H interstitial at the interface of coherently strained Si$_{0.5}$Ge$_{0.5}$ on Si(001), 0.0 Å into the Si from interface 1, bonded to 1 Ge + 1 Si at charge +1, bonded to 1 Si at charge -1 | r2SCAN (remark: one site in one model; a metastable level in HSE06; the same calculation in HSE06 missed its lab check) | transition level above valence band of Si0.5Ge0.5 (+1/0) 0.19 eV